Calculated properties

With LDA, we obtain for N at the O position (next to 2 Ru) in Sr2TiRuO6 (P4/mmm, #123) (substituted fraction x = 1/24) (remark: doubtful: it includes the strain energy of another functional's geometry) a ΔE_sub of 2.34 eV.
With PET-MAD-S 1.6 (machine-learned potential), we obtain for Mg at the In position in Sc2InN3 (P-3m1, #164) (substituted fraction x = 1/8) a ΔE_sub of -1.73 eV.
With SevenNet-l3i5 (machine-learned potential), we obtain for Zn at the Ni position in AgNiAl (I4mm, #107) (substituted fraction x = 1/9) a ΔE_sub of 0.56 eV.
Calculations on P substituting for Te in 1T-RhTe2 (P-3m1) (1 in 18) with PBE+D3(BJ) yield a ΔE_sub of 0.75 eV.
With r²SCAN+rVV10, we obtain for Sn at the Sb position in AsSbSe3 (Pnma, #62) (substituted fraction x = 1/8) (remark: doubtful: it includes the strain energy of another functional's geometry) a ΔE_sub of 0.31 eV.
With PBE, we obtain for Cu at the Ru position in cubic Laves phase LaRu2 (substituted fraction x = 1/16) a ΔE_sub of -0.56 eV.
Calculations on Ti at the Nb position in rhombohedral perovskite potassium metaniobate (substituted fraction x = 1/7) with r²SCAN (remark: doubtful) yield a ΔE_sub of 1.72 eV.
With PBEsol, we obtain for Au substituting for Ag in AgMg2GaS4 (Pmn21) (1 in 4) a ΔE_sub of 0.60 eV.
With LAK, we obtain for P substituting for Si (next to 1 Ge and 3 Si) in Ge2Si3 (Cm) (1 in 18) (remark: doubtful: it includes the strain energy of another functional's geometry) a ΔE_sub of 0.80 eV.
Calculations on Sb at the Te position in lead monotelluride (Fm-3m, #225) (substituted fraction x = 1/16) with BLYP (remark: doubtful: it includes the strain energy of another functional's geometry) yield a ΔE_sub of 1.48 eV.
With r²SCAN+rVV10, we obtain for Bi at the Mo position in 2H-molybdenum(IV) selenide (P6_3/mmc, #194) (substituted fraction x = 1/8) (remark: doubtful: it includes the strain energy of another functional's geometry) a ΔE_sub of 5.37 eV.
With r²SCAN+SOC, we obtain for Hf substituting for Ta in Ti2TaNbRu4 (P4/mmm) (1 in 4) (remark: doubtful: it includes the strain energy of another functional's geometry) a ΔE_sub of -0.91 eV.